[r²SCAN molecular dynamics] SiO2, recoiling Si atom, α-quartz structure, bonded to 4 O, 180-atom cell at 0 K, kicked along [-0.41 0.18 0.24 -1], 51° from pointing at a bonded neighbour, on a line that passes 1.2 Å from the O atom 1.1 Å ahead, one trajectory after a recoil of 32.6 eV: distance of the primary knock-on atom (PKA) from its initial position at 37.91 fs = 3.28 Å, distance of the primary knock-on atom (PKA) from its initial position at 56.02 fs = 3.62 Å, distance of the primary knock-on atom (PKA) from its initial position at 84.11 fs = 3.34 Å, distance of the primary knock-on atom (PKA) from its initial position at 124.62 fs = 2.87 Å, distance of the primary knock-on atom (PKA) from its initial position at 184.76 fs = 2.77 Å, distance of the primary knock-on atom (PKA) from its initial position at 275.79 fs = 2.78 Å
[harmonic transition-state theory on r²SCAN+rVV10//rev-vdW-DF2] reaction Ni(tmeda)* → Ni* + tmeda* on Si-terminated NiSi2(111) precovered with 5.2 Cl per nm², 1.15 nm² cell, tmeda: tetramethylethylenediamine (remark: the same calculation in rev-vdW-DF2 missed its lab check on clean surfaces' barriers): log10 of the forward rate coefficient in s⁻¹ at 200 °C = 4.8, log10 of the forward rate coefficient in s⁻¹ at 300 °C = 6.4, log10 of the forward rate coefficient in s⁻¹ at 400 °C = 7.5, log₁₀(k_−1/s⁻¹), reverse step, per site with θ = 1 for each reacting adsorbate, T = 300 °C = 7.9
[HSE06] ZrSiO4 (I41/amd), F on O's site next to a vacancy of Si, charge 0, spin 1/2, about Cs symmetry, nucleus: Zr with 8 O at 2.14 to 2.20 Å, 2.16 Å from the atom with the most spin (remark: the isotropic part is numerically unsure by about 3 MHz; the isotropic part lacks core polarization): ⁹¹Zr hyperfine interaction tensor eigenvalue closest to zero = 3.27 MHz, A(⁹¹Zr) principal value (middle in magnitude) = 4.42 MHz, largest-magnitude principal value of the ⁹¹Zr hyperfine tensor = 4.62 MHz
[transition-state theory on r²SCAN+rVV10] Ta2O5 glass, reaction Ta-O + H2S → Ta-SH + H-O of one molecule with one Ta-O bond, for one 1.84 Å Ta–O bond chosen for its low-energy transition state, attacked Ta coordinated by 6 O, leaving O by 2 Ta, Ta–O–Ta angle 141° (remark: not checked against measurements; a learned potential made the glass; other bonds change too; includes the molecule's move from another atom, where it may react more easily; the attacked bond doesn't fully break; a higher saddle may lie on the way; no tunnelling or back reaction): decadic logarithm of the kinetic prefactor in s⁻¹ with the zero-point vibrational term at 25 °C = 12.3, decadic logarithm of the kinetic prefactor in s⁻¹ with the zero-point vibrational term at 400 °C = 12.5, decadic logarithm of the kinetic prefactor in s⁻¹ with the zero-point vibrational term at 900 °C = 12.6
[ωB97M-V//ωB97X-D3(BJ)] gas-phase dissociation GaCl2(iPr-amd)⁺ → GaCl(iPr-amd)⁺ + Cl, iPr-amd: N,N'-diisopropylacetamidinato (remark: not checked against measurements): dissociation energy at 0 K = 2.43 eV
[r²SCAN+rVV10//rev-vdW-DF2] the reaction AlH3Br* → AlH3* + Br* on Al-terminated D023-ZrAl3(110) (remark: this method puts whole depositions too far uphill): reaction energy for separately adsorbed reactants and products = -0.36 eV
[ωB97M-V/C-PCM//B3LYP-D4] water-induced Si–H scission in the Si model cluster Si(SiH3)3-H under aqueous conditions, neat H₂O, 6 added explicit H₂O, associative route other than the lowest-lying one located (remark: this method missed its lab check): effective activation Gibbs energy at 25 °C (maximum rise above the lowest preceding minimum, reactants included) = 160.6 kJ mol⁻¹
[G0W0@ωB97X-D3(BJ)//ωB97X-D3(BJ)] gaseous Si(NH2)4, name: tetraaminosilane: binding energy of occupied level 1, counted from the highest, with levels of like energy grouped = 9.4 eV, binding energy of occupied level 2, counted from the highest, with levels of like energy grouped = 10.2 eV, binding energy of occupied level 3, counted from the highest, with levels of like energy grouped = 11.1 eV, binding energy of occupied level 4, counted from the highest, with levels of like energy grouped = 13.4 eV, binding energy of occupied level 5, counted from the highest, with levels of like energy grouped = 14.1 eV, binding energy of occupied level 6, counted from the highest, with levels of like energy grouped = 15.8 eV
[r2SCAN] F at the coincidence interface of Cu(111) with C-terminated 3C-SiC(-1-1-1), substituting for Cu 3.0 Å from the interface plane, one solute atom per 0.72 nm², matched at 13:9 surface cells, rotated by 13.9°, SiC strained by -1.4% and -1.4% (remark: not checked against measurements; an idealized interface, with no sites tried inside the SiC): segregation energy ΔE_seg from a bulk Cu substitutional site (negative if bound) = -0.06 eV
[r²SCAN ΔSCF on r²SCAN+rVV10 geometries] unfunctionalized (0001) face of hexagonal La2O3, surface O atom (bonded to H and 3 La; donating an H bond to Br; 0.4 Å above the adsorbate-free surface's top heavy atom) beside reacted HBr (split into Br (on La) and H (on O)), surface coverage 0.83 nm⁻² (remark: its lab check passed, but had no case like this; the substrate's O line converged slowly; other products may be lower; a little less sure, as it converged slowly): oxygen 1s core-electron binding energy shift (ΔCEBE) from the same level in the substrate = 2.51 eV, O 1s XPS shift due to final-state effects, measured from the substrate's own peak = 1.26 eV
[r²SCAN+rVV10] 6-layer stack of BN in Ab Ca Bc Ca Ab Bc stacking, sites labeled bottom to top, uppercase for anions and lowercase for cations: lattice parameter fixed to that of the isolated monolayer = 2.498 Å, Δφ (electrostatic potential in vacuum, above minus below) = 125.2 mV, P_2D (out of plane, positive upward) = 1.109 pC/m
[r2SCAN] Ge, complex formed by substitutional S and the O interstitial, at the measured lattice, charge +2, Cs symmetry, local vibrational mode: the 3rd highest of 3: KE(defect S)/KE(mode) = 0.67, squared amplitude of the normalized mass-weighted eigenvector on a Ge atom 2.39 Å from the defect S = 0.09, greater of the fractional contributions to the mode kinetic energy from the 2 Ge neighbours 2.57 Å away from the S of the defect = 0.03, kinetic energy fraction of the mode localized on the smaller contributor of the 2 Ge neighbors at 2.57 Å from the defect S = 0.03, squared amplitude of the normalized mass-weighted eigenvector on a Ge atom 1.80 Å from the defect O = 0.03, angle of the mode eigenvector to a ⟨110⟩ axis at the defect's sulfur atom = 9 degrees
[CCSD(T)//ωB97X-D3(BJ)] gas-phase proton-transfer reaction Ga(C2H5)2(OH) + H2O → Ga(C2H5)(OH)2 + C2H6 (remark: the same calculation in ωB97M-V missed its lab check on activation energies; its basis overbinds saddles with such heavy atoms, so the barrier is probably too low): enthalpic barrier at 298 K from infinitely separated reactants along the singlet reaction path = 54.1 kJ mol⁻¹
[PBE0-D3(BJ)/SMD//B3LYP-D4] aqueous Si-O hydrolysis of Si(OH)3-OPO(OH)2 with H3PO4 as helper (cluster model of phosphosilicate glass), 1 M etchant, 3 more waters treated explicitly, associative channel (remark: this method missed its lab check): effective activation Gibbs energy at 25 °C (maximum rise above the lowest preceding minimum, reactants included) = 57.1 kJ mol⁻¹, common logarithm of the transition-state theory (TST) rate per bond per second in 1 molar etchant at 25 °C = 2.8
[r2SCAN] O1 Zn1 (#186), wurtzite-type, equal biaxial tensile strain parallel to (11-20), out-of-plane lattice parameter optimized: separation of the zinc–oxygen neighbours most extended by the load when biaxially strained by 10% = 2.111 Å, separation of the zinc–oxygen neighbours most extended by the load when biaxially strained by 12% = 2.167 Å, separation of the zinc–oxygen neighbours most extended by the load when biaxially strained by 13% = 2.212 Å, separation of the zinc–oxygen neighbours most extended by the load when biaxially strained by 13.5% = 2.243 Å, separation of the zinc–oxygen neighbours most extended by the load when biaxially strained by 14% = 2.313 Å, separation of the zinc–oxygen neighbours most extended by the load when biaxially strained by 14.2% = 2.399 Å
[r²SCAN+rVV10 with HSE06 band edges] galena (PbS), F interstitial (remark: a lower state may be missing; this method missed its lab check): highest stable charge state = 0.00 e, lowest stable charge state = -1 e
[r²SCAN+rVV10] Mo(100) slab, initially bare, with H surface coverage of 15.2 atoms per square nanometre, removal of one surface atom as Mo(g), A = 0.79 nm² per surface cell (remark: not checked against measurements; an upper bound; r2SCAN+rVV10's magnetism here may be an artefact): lowest removal energy found among the sites, with any ligands supplied by the surface = 6.60 eV
[r²SCAN-D4//ωB97X-D3(BJ)] gaseous GaH2(hmds), name: (bis(trimethylsilyl)amido)dihydridogallium (remark: this method's mean absolute error is over its lab check's limit): IE_v = 8.33 eV
[HSE06 on r²SCAN geometries] amorphous In-Ga-O with In:Ga = 1:2, O atom (bonded to 2 In and 1 Ga; 2.94 Å from the defect) at an O vacancy (charge 0; the missing O was bonded to 1 In and 2 Ga; nearest metals Ga at 1.2 Å, In at 2.2 Å, Ga at 2.6 Å, Ga at 2.8 Å and Ga at 3.5 Å) (remark: such values missed their lab check; a learned potential made the glass; the sign means little, as η is near 1): C_Q(¹⁷O) = -5.13 MHz
[HISS] interstitial H near SiO2 on the (0001)/(000-1) faces of 4H-SiC, model 3, 2.3 Å into the 4H-SiC from interface 2, the C face, (000-1), of 4H-SiC against SiO2, bonded to 1 C at charge +1, bonded to 3 Si at charge -1 (remark: one site in one model; a metastable level in HSE06; the same calculation in HSE06 missed its lab check): thermodynamic transition level ε(+1/0) relative to the 4H-SiC valence band maximum = 3.02 eV
[PBEsol] B1 P1 (#216), fully relaxed (111)[1-10] shear deformation: true stress in shear at 1.4% strain = 2.06 GPa, true stress in shear at 3.5% strain = 5.13 GPa, true stress in shear at 7% strain = 10.1 GPa, true stress in shear at 10.5% strain = 14.7 GPa, true stress in shear at 14% strain = 18.3 GPa, true stress in shear at 17.5% strain = 21.2 GPa
[B3LYP-D4/C-PCM] the second transition state in the aqueous cleavage of the Ge-Cl bond of Ge(OH)3-Cl by HCl, 3 further explicit waters, etchant at 1 mol/L, its parts already together, associative path; at this point: Ge-Cl breaks: Ge(central)–Cl(leaving) bond length = 2.779 Å, magnitude of the imaginary vibrational frequency = 59 cm^-1
[r²SCAN on HSE06 geometries] 4H-SiC (#186), Cd-on-Si substitution, 4H, q = 0, S = 1, Si(h) site, approx. Cs symmetry: total net spin on carbon atoms = 1.77 electrons, total net spin on cadmium atoms = 0.15 electrons, total net spin on silicon atoms = 0.08 electrons
[HSE06] α-Al2O3 (R-3c), C on Al's site next to Zn on Al's site, in its lowest form at each charge (remark: its two charges lie on unlike sites or axes; not checked against measurements): (0/+) donor level above the valence band = 1.09 eV, pressure coefficient of the (+1/0) transition level relative to the valence band maximum = -7 meV/GPa, pressure coefficient of EC − ε(+1/0) = 58 meV/GPa
[dielectric-dependent r²SCAN hybrid on r²SCAN geometries] InP (F-43m), interstitial Li at the P core of the 30° Shockley partial, Burgers vector 1/6⟨112⟩, line along ⟨110⟩, glide plane (111), core structure: glide set, with its core atoms paired along the line, one defect per 16.7 Å of line (remark: the same calculation in r2SCAN missed its lab check in Si; only the best place tried, as it's hardly bound or is repelled; includes the potential of a charged line, which depends on the cell): dislocation binding energy of the defect with charge +1, positive if attractive = -0.05 eV
[HSE06] O3 W1 (#14), Ni interstitial (remark: a lower state may be missing; not converged with the cell's size; less sure for a partly filled d or f shell; the host's gap is unsure; a less sure level; this method missed its lab check): (0/2+) transition level above the valence band = 2.52 eV, (0/2+) transition level below the conduction band = 0.65 eV
[r2SCAN] amorphous In-Ga-O with In:Ga = 3:1, In atom (bonded to 5 O; 3.41 Å from the defect) at an O vacancy (charge 0; the missing O was bonded to 2 In and 1 Ga; nearest metals In at 1.9 Å, In at 2.1 Å, Ga at 2.1 Å, In at 3.4 Å and In at 3.5 Å) (remark: such values missed their lab check, which had only other elements; a learned potential made the glass; it may ionize in a larger cell): ¹¹⁵In NQCC (C_Q) = 146 MHz, EFG asymmetry parameter η = 0.78
[HSE06 (partly with r²SCAN force constants) + T-matrix and Boltzmann transport] Ga1 In1 O4 Zn1 (#160), Br-on-O substitution, direction-averaged, ordered crystal model, O site in a 1 Ga/3 Zn coordination shell, defect charge q = +1, N_def = 1×10^20 cm^-3, phonon-electron scattering omitted (remark: the same calculation in r2SCAN missed its lab check on dopants that give free carriers; the defect's scattering is probably a little low; the real, disordered material conducts heat much less well; probably a little high, from the phonon mesh): phonon thermal conductivity degradation (T = 300 K) = 24 %, added lattice thermal resistivity Δ(1/κL) at room temperature = 13 m K/kW
[HSE06-D3(BJ)//r²SCAN+rVV10] sixfold-coordinated site on GaF3(01-12), reaction Ga* + 3 F* + 3 Hhfac(g) → Ga vacancy + Ga(hfac)3(g) + 3 HF(g) at a top Ga atom (originally bonded to 6 F), A = 2.01 nm² per surface cell (remark: r2SCAN+rVV10 missed its lab check on which materials etch): overall reaction energy per atom removed = 2.68 eV
[PBEsol] Ru substituting for Ti at the coincidence interface of C54 TiSi2(001) with Ti-terminated TiN(111), solute coverage of one atom per 1.38 nm², surface unit cells matched 7:19, relative rotation 4.2°, -3.1% and -3.6% strain on TiN, a < b < c setting (remark: the same calculation in r2SCAN missed its lab check; an idealized interface, with no sites tried inside the TiN; the host has moments that may be an artifact; the interface was relaxed in a higher electronic state; the conductor would break within itself first): solute-induced change in the work of separation per solute atom in the Rice-Wang model, solute on the TiSi2 side after fracture (negative = embrittling) = 0.19 eV
[PBEsol] Cu diffusion along the symmetric tilt grain boundary of hcp Ru with boundary plane (20-21) and tilt axis [1-210] (remark: the same calculation in r2SCAN missed its lab check): ΔE_seg (reference: most stable solute site in bulk Ru, negative = segregation favored) = -0.55 eV
[rev-vdW-DF2] clean Co(0001), ordered monolayer of the carboxylic acid C7H5F9O2 (R-COOH → RCOO* + ½ H2, R = 1H,1H,2H,2H-perfluorohexyl), 3.81 × 10¹⁴ molecules/cm², 2 per cell (remark: not checked against measurements; uncertain by about 0.2 μB): spin moment change Δms of the FM slab on coating = -0.1 μB per molecule